Calculated properties

Formula  Case  Functional  Remark  Result
bare Ir(111) surface  reaction CoCp2 → Co(C5H5)* + C5H5* (dissociative adsorption), periodic surface cell, 1.02 nm²  RPBE//r2SCAN+rVV10  not checked against measurements  adsorption energy before reaction (negative if bound) -0.43 eV; reaction energy (from the separated reactants to the product) -1.38 eV; reaction energy (from the separated reactants to the product, at the best site found) -1.51 eV
hydroxylated monoclinic-phase HfO$_2$($\bar{1}$11) slab with 2.3 on-top OH, 2.3 bridging OH and 2.3 H$_2$O per nm²  reaction O-H* + Zr(NMe2)4 → O-Zr(NMe2)3* + HNMe2 (first ligand exchange), periodic surface cell, 1.31 nm²  RPBE//r2SCAN+rVV10  not checked against measurements; other bonds change too  adsorption energy before reaction (negative if bound) 1.36 eV; reaction energy (from the separated reactants to the separated products) 0.65 eV; reaction energy (from the separated reactants to the adsorbed products, before desorption) 1.35 eV
clean GaAs(110)  reaction AsH2C(CH3)3(g) → AsHC(CH3)3* + H* (dissociative adsorption; AsHC(CH3)3 goes to the Ga atom and H to the As atom) at two top atoms that face each other across a trough (bare Ga and bare As), 1.35 nm² cell  HSE06-D3(BJ)//r2SCAN+rVV10  not checked against measurements  adsorption energy before reaction (negative if bound) -1.25 eV; reaction energy (from the separated reactants to the product) -0.74 eV
Si$_{0.5}$Ge$_{0.5}$(100) fully covered by OH–Si–Ge–H dimers, with the adsorbates on alternating sides of the row  etch step (*Ge)2(*GeH)Si(OH) + HBr(g) → (*Ge)(*GeH)SiBr(OH) + *GeH (HBr breaking the Si-Ge back bond), reacting Si: initial d(Si-O) = 1.66 Å, d(Si-Ge) = 2.39, 2.39, 2.46 Å, 2.39 Å bond broken, 1.22 nm² supercell  rev-vdW-DF2//r2SCAN+rVV10  not checked against measurements; one random arrangement of the alloy  adsorption energy before reaction (negative if bound) -0.48 eV; reaction energy (from the separated reactants to the product) -0.20 eV; reaction energy (from the separated reactants to the product, at the best site found) -0.52 eV
H-covered Si(100)-(2×1) at 1 ML (one H per dimer atom)  reaction Si-H* + NiCp2 → Si-Ni(C5H5)* + CpH (ligand exchange on a hydrogen-ended surface), periodic surface cell, 1.18 nm²  HSE06-D3(BJ)//r2SCAN+rVV10  not checked against measurements  adsorption energy before reaction (negative if bound) -0.60 eV; reaction energy (from the separated reactants to the separated products) 0.30 eV; reaction energy (from the separated reactants to the adsorbed products, before desorption) 0.33 eV
α-cristobalite SiO2(101) with 4.9 single silanols per nm²  reaction Al-O-H* + SiCl4 → Al-O-SiCl3* + HCl (next cycle's ligand exchange; following O-H* + AlMe3 → O-AlMe2* + CH4 and then O-AlMe2* + H2O → O-AlMe(OH)* + CH4 and then O-AlMe(OH)* + H2O → O-Al(OH)2* + CH4; the grafted Al is bonded to one O and one OH of the surface), 1.63 nm² cell  r2SCAN+rVV10  not checked against measurements; the starting surface has a lower form  adsorption energy before reaction (negative if bound) -0.50 eV; reaction energy (from the separated reactants to the separated products) -0.79 eV; reaction energy (from the separated reactants to the adsorbed products, before desorption) -1.09 eV; desorption energy of the gaseous product 0.30 eV
TiN(111), with a full layer of NH in the places of the next N  reaction N-H* + SiCl4 → N-SiCl3* + HCl (first ligand exchange), 0.93 nm² cell  r2SCAN+rVV10  not checked against measurements  adsorption energy before reaction (negative if bound) -0.40 eV; reaction energy (from the separated reactants to the separated products) -0.56 eV; reaction energy (from the separated reactants to the separated products, at the best site found) -0.65 eV; reaction energy (from the separated reactants to the adsorbed products, before desorption) -0.88 eV; desorption energy of the gaseous product 0.31 eV
H-passivated Si$_{0.25}$Ge$_{0.75}$(001)-2×1, except at the reaction site, pseudomorphic to Si with −3.0% in-plane strain  reaction B2H6(g) → BH3* + BH3(g) (dissociative adsorption) at the two atoms of one dimer (bare Si and bare Si), periodic surface cell, 2.36 nm²  RPBE//r2SCAN+rVV10  not checked against measurements; one random arrangement of the alloy  adsorption energy before reaction (negative if bound) 0.24 eV; reaction energy (from the separated reactants to the separated products) 0.31 eV
(0001) face of β-Si$_3$N$_4$ bearing 6.0 NH$_2$ and 6.0 NH per 100 Å²  reaction N-H* + Sn(iPr)(NMe2)3 → N-Sn(iPr)(NMe2)2* + HNMe2 (first ligand exchange), slab area 1.50 nm² per cell  HSE06-D3(BJ)//r2SCAN+rVV10 with a ωB97M-V cluster correction  not checked against measurements  adsorption energy before reaction (negative if bound) -0.94 eV; reaction energy (from the separated reactants to the separated products) -0.74 eV; reaction energy (from the separated reactants to the adsorbed products, before desorption) -0.22 eV
H-covered Ge(001)-2×1  reaction GaCH3(g) + H* → GaH(CH3)* (insertion in a surface bond) at a surface Ge atom, 2.56 nm² cell  HSE06-D3(BJ)//r2SCAN+rVV10  not checked against measurements  adsorption energy before reaction (negative if bound) -0.72 eV; reaction energy (from the separated reactants to the product) -1.49 eV
fluorinated In$_2$O$_3$(111) surface of the bixbyite phase at a F coverage of 3.4 nm⁻²  ligand transfer F* + SiBr4 → Br* + SiFBr3, which hands Br to a top In atom (originally bonded to 3 O and 3 F), 1.78 nm^2 surface supercell  rev-vdW-DF2//r2SCAN+rVV10  not checked against measurements; the reagent may bind far more strongly at the surface's O  adsorption energy before reaction (negative if bound) -0.70 eV
clean InAs(110)  reaction Ti(NMe2)4 → Ti(NMe2)3* + NMe2* (dissociative adsorption), periodic surface cell, 1.57 nm²  rev-vdW-DF2//r2SCAN+rVV10  not checked against measurements  adsorption energy before reaction (negative if bound) -1.00 eV; reaction energy (from the separated reactants to the product) -0.58 eV
clean AlN(10$\bar{1}$0) surface  etch step CF4(g) → CF2 (on 1 N) + 2 F (each on 1 Al), with the surface's Al-N formed, and Al-N parted (CF4 breaking its C-F bond), supercell cross-section 0.93 nm²  RPBE//r2SCAN+rVV10  not checked against measurements; crowded by its periodic images  adsorption energy before reaction (negative if bound) 0.17 eV; reaction energy (from the separated reactants to the product) -4.51 eV
InF$_3$(01$\bar{1}$2) slab  ligand transfer F* + Si(CH3)3(NMe2) → NMe2* + SiF(CH3)3, which hands NMe2 to a top In atom (originally bonded to 6 F), 1.17 nm^2 surface supercell  HSE06-D3(BJ)//r2SCAN+rVV10  not checked against measurements  adsorption energy before reaction (negative if bound) -0.97 eV; reaction energy (from the separated reactants to the separated products) -0.81 eV; reaction energy (from the separated reactants to the adsorbed products, before desorption) -0.72 eV
bare m-ZrO$_2$($\bar{1}$11)  etch step Br2(g) → Br (on 1 O) + Br (on 1 Zr) (Br2 breaking its Br-Br bond), supercell cross-section 1.33 nm²  HSE06-D3(BJ)//r2SCAN+rVV10  not checked against measurements  adsorption energy before reaction (negative if bound) -0.90 eV; reaction energy (from the separated reactants to the product) -0.82 eV
otherwise H-passivated diamond(001)-2×1  reaction H(g) + SiH2Cl* → SiH2* + HCl(g) (abstraction by a radical) at a surface C atom, next to an H-covered C atom, in-plane cell area 1.01 nm²  HSE06-D3(BJ)//r2SCAN+rVV10  not checked against measurements  adsorption energy before reaction (negative if bound) -0.03 eV; reaction energy (from the separated reactants to the separated products) 0.31 eV; reaction energy (from the separated reactants to the adsorbed products, before desorption) 0.14 eV; desorption energy of the gaseous product 0.17 eV
4H-SiC(0001):H (1 H per top Si)  etch step (*C)3Si• + CHF3(g) → (*C)3SiF + CHF2(g) (the dangling bond taking F from CHF3), supercell cross-section 0.98 nm²  r2SCAN+rVV10  not checked against measurements; on the hexagonally stacked one of this polytype's two terraces  adsorption energy before reaction (negative if bound) -0.14 eV; reaction energy (from the separated reactants to the separated products) -1.20 eV; reaction energy (from the separated reactants to the adsorbed products, before desorption) -1.35 eV; desorption energy of the gaseous product 0.15 eV
β-ZrF4(-111)  ligand transfer F* + Zn(C2H5)2 → C2H5* + ZnF(C2H5), which hands C2H5 to a top Zr atom (originally bonded to 6 F), 1.80 nm² cell  HSE06-D3(BJ)//r2SCAN+rVV10  not checked against measurements  adsorption energy before reaction (negative if bound) -0.68 eV; reaction energy (from the separated reactants to the adsorbed products, before desorption) -0.36 eV; reaction energy (from the separated reactants to the separated products, in the surface's lowest form found) 1.06 eV
(110)-oriented W surface carrying 50% of a monolayer of O in threefold hollows with 2×1 ordering  reaction MeOH → OMe* + H* (dissociative adsorption), periodic surface cell, 1.13 nm²  r2SCAN+rVV10  not checked against measurements  adsorption energy before reaction (negative if bound) -0.94 eV; reaction energy (from the separated reactants to the product) -0.73 eV; reaction energy (from the separated reactants to the product, at the best site found) -2.22 eV
GaF$_3$(01$\bar{1}$2) + 1 GaF$_3$ unit  ligand transfer F* + Hacac → acac* + HF, which hands acac to the added Ga atom (originally bonded to 6 F), 2.01 nm^2 surface supercell  rev-vdW-DF2//r2SCAN+rVV10  not checked against measurements  adsorption energy before reaction (negative if bound) -1.88 eV; reaction energy (from the separated reactants to the adsorbed products, before desorption) -0.77 eV; reaction energy (from the separated reactants to the separated products, in the surface's lowest form found) -0.68 eV
bare MgO(100)  reaction Si2Cl6 → SiCl3* + SiCl3* (dissociative adsorption; SiCl3 = trichlorosilyl), 1.41 nm² cell  ωB97M-V//r2SCAN+rVV10  not checked against measurements; that state lies past the path's highest saddle  adsorption energy before reaction (negative if bound) -1.89 eV
H-covered InN(000-1)  reaction SiH2(g) + H* → SiH3* (insertion in a surface bond) at a surface N atom, H on three top atoms in four, 1.30 nm² cell  RPBE//r2SCAN+rVV10  not checked against measurements; a structure isn't fully relaxed  adsorption energy before reaction (negative if bound) -3.07 eV; reaction energy (from the separated reactants to the product) -2.52 eV
MgF2(110)  ligand transfer F* + HCOOH → HCOO* + HF, which hands HCOO to a top Mg atom (originally bonded to 5 F), 1.58 nm² cell  HSE06-D3(BJ)//r2SCAN+rVV10  not checked against measurements  adsorption energy before reaction (negative if bound) -1.50 eV; reaction energy (from the separated reactants to the separated products) -0.38 eV; reaction energy (from the separated reactants to the adsorbed products, before desorption) -1.52 eV; desorption energy of the gaseous product 1.14 eV
amorphous AlOF (a-AlOF)  ligand transfer F* + Si(CH3)3(NMe2) → NMe2* + SiF(CH3)3, which hands NMe2 to a top Al atom (originally bonded to 4 F and 2 O), 1.39 nm^2 surface supercell  ωB97M-V//r2SCAN+rVV10  not checked against measurements; one site of one small amorphous model; the starting site has a lower form  adsorption energy before reaction (negative if bound) -0.75 eV; reaction energy (from the separated reactants to the separated products) -0.40 eV; reaction energy (from the separated reactants to the adsorbed products, before desorption) -1.58 eV; desorption energy of the gaseous product 1.19 eV
α-phase Al$_2$O$_3$(0001) surface after hydroxylation, with an areal density of bridging OH of 15.3 nm⁻²  reaction O-H* + Cu(acac)2 → O-Cu(acac)* + Hacac (first ligand exchange), periodic surface cell, 1.37 nm²  rev-vdW-DF2//r2SCAN+rVV10  not checked against measurements  adsorption energy before reaction (negative if bound) -1.62 eV; reaction energy (from the separated reactants to the separated products) 0.44 eV; reaction energy (from the separated reactants to the separated products, at the best site found) 0.11 eV; reaction energy (from the separated reactants to the adsorbed products, before desorption) -0.38 eV; desorption energy of the gaseous product 0.82 eV
H-terminated 4H-SiC(000$\bar{1}$)  reaction Cl(g) + H* → HCl(g) (abstraction by a radical) at a surface C atom, slab area 0.98 nm² per cell  HSE06-D3(BJ)//r2SCAN+rVV10  not checked against measurements; a state is metallic, and so sensitive to the k-mesh; its electronic state is in doubt; the surface has already gained unpaired spins  adsorption energy before reaction (negative if bound) -0.69 eV
bare Co(0001) surface  reaction TiCl4 → TiCl3* + Cl* (dissociative adsorption), periodic surface cell, 0.84 nm²  r2SCAN+rVV10  not checked against measurements  adsorption energy before reaction (negative if bound) -2.69 eV; reaction energy (from the separated reactants to the product) -2.68 eV; reaction energy (from the separated reactants to the product, at the best site found) -2.75 eV
bare AlAs (110) surface  reaction NH3(g) → NH2* + H* (dissociative adsorption; NH2 goes to the Al atom and H to the As atom) at two bonded surface atoms (bare Al and bare As), slab area 1.36 nm² per cell  RPBE//r2SCAN+rVV10  not checked against measurements  adsorption energy before reaction (negative if bound) -1.16 eV; reaction energy (from the separated reactants to the product) 0.16 eV
bare ZnS(110) (zinc-blende phase)  etch step NF3(g) → F (on 1 Zn) + NF2 (on 1 S) (NF3 breaking its N-F bond), 1.22 nm^2 surface supercell  ωB97M-V//r2SCAN+rVV10  not checked against measurements  adsorption energy before reaction (negative if bound) -0.28 eV; reaction energy (from the separated reactants to the product) -0.23 eV
bare Ta(110) surface  reaction Hf(NMe2)4 → Hf(NMe2)3* + NMe2* (dissociative adsorption), periodic surface cell, 1.23 nm²  r2SCAN+rVV10  not checked against measurements  adsorption energy before reaction (negative if bound) -3.52 eV; reaction energy (from the separated reactants to the product) -3.16 eV; reaction energy (from the separated reactants to the product, at the best site found) -3.77 eV
hydroxylated hexagonal La2O3(0001), with 10.0 OH per nm²  reaction O-H* + LaCp3 → O-La(C5H5)2* + CpH (first ligand exchange), 1.20 nm² cell  RPBE//r2SCAN+rVV10  not checked against measurements  adsorption energy before reaction (negative if bound) 0.07 eV; reaction energy (from the separated reactants to the separated products) 0.03 eV; reaction energy (from the separated reactants to the separated products, at the best site found) 0.04 eV; reaction energy (from the separated reactants to the adsorbed products, before desorption) 0.49 eV; desorption energy of the gaseous product -0.46 eV
fluorinated w-ZnO(10$\bar{1}$0) (11.9 F/nm²)  ligand transfer F* + SiH2Cl2 → Cl* + SiH2FCl, which hands Cl to a top Zn atom (originally bonded to 4 F and 1 O), 1.34 nm^2 surface supercell  ωB97M-V//r2SCAN+rVV10  not checked against measurements; the surface is metastable, as it has a lower form  adsorption energy before reaction (negative if bound) -0.54 eV; reaction energy (from the separated reactants to the separated products) -0.98 eV; reaction energy (from the separated reactants to the adsorbed products, before desorption) -1.58 eV; desorption energy of the gaseous product 0.61 eV